Within r2SCAN meta-GGA, bismuth orthoniobate (C2) is found to have a magnetic moment per atom of 0.00 μB/atom.
BrCl6CsZr (C2/m) was studied in r2SCAN+rVV10, where its magnetic moment per atom equals 0.00 μB/atom.
Within r2SCAN meta-GGA, AlF6MgNa (Imma) is found to have a magnetic moment per atom of 0.00 μB/atom.
Within r2SCAN meta-GGA, LaNiSn (Pnma) is found to have a magnetic moment per atom of 0.00 μB/atom.
Within r2SCAN meta-GGA, Au2GaMg (P6_3/mmc) is found to have a magnetic moment per atom of 0.00 μB/atom.
Within r2SCAN+rVV10, BaPb2BrF5 (P4/mmm) is found to have a magnetic moment per atom of 0.00 μB/atom.
CsLa2Te3 (R3m) was studied in BEEF-vdW, where its magnetic moment per atom equals 0.00 μB/atom.
Within r2SCAN meta-GGA, Na3Sm2Tl4 (I4/mmm) (remark: 4f moments left out; the magnetic order is undecided) is found to have a magnetic moment per atom of 0.06 μB/atom.
Au5O2Rb7 (Immm) was studied in r2SCAN meta-GGA, where its magnetic moment per atom equals 0.00 μB/atom.
niobium dioxide fluoride (P-6m2) was studied in r2SCAN meta-GGA, where its magnetic moment per atom equals 0.00 μB/atom.
Within GGA-PBEsol, Ba2GeRu2 (Immm) is found to have a magnetic moment per atom of 0.00 μB/atom.
ZrSnO3 (R-3) was studied in vdW-DF-cx, where its magnetic moment per atom equals 0.00 μB/atom.
Cd3Nb (Pm-3m) was studied in r2SCAN meta-GGA, where its magnetic moment per atom equals 0.00 μB/atom.
CaIn2Te (I4/mmm) was studied in GGA-PBEsol, where its magnetic moment per atom equals 0.00 μB/atom.
Within r2SCAN meta-GGA, La2Mo4O16Pb (C2) is found to have a magnetic moment per atom of 0.00 μB/atom.
AlDyLa2 (P4/mmm) was studied in r2SCAN meta-GGA (remark: 4f moments left out), where its magnetic moment per atom equals 0.00 μB/atom.
Within r2SCAN+rVV10, RaSnS2 (P-1) is found to have a magnetic moment per atom of 0.00 μB/atom.
Within DFT-LDA, Nb2OsZr (P4_2/mmc) is found to have a magnetic moment per atom of 0.00 μB/atom.
γ-Si3N4 (Fd-3m) was studied in HSE06 hybrid DFT, where its magnetic moment per atom equals 0.00 μB/atom.
Within PBE+D3, ClIZr (P3m1) is found to have a magnetic moment per atom of 0.00 μB/atom.
Within r2SCAN meta-GGA, CSY2 (R-3m) is found to have a magnetic moment per atom of 0.00 μB/atom.
Within GGA-PBE, BaRa3 (Pm-3m) is found to have a magnetic moment per atom of 0.00 μB/atom.
Within GGA-PBEsol, Zr2CSe MAX phase (P63/mmc) is found to have a magnetic moment per atom of 0.00 μB/atom.
Within r2SCAN+rVV10, CsIn2Sb2 (I4/mmm) is found to have a magnetic moment per atom of 0.00 μB/atom.